[PBEsol] orthorhombic Ta2RuCo2Ni3 (Amm2, orthorhombic): energy of mixing from Ta2RuCo5 and Ta2RuNi5 in the Cmmm structure = -1.671 meV/atom, Poisson's ratio (Hill average) = 0.291, longitudinal speed of sound in a polycrystal = 5.739 km/s, transverse speed of sound in a polycrystal = 3.115 km/s, elastic Debye temperature = 449.2 K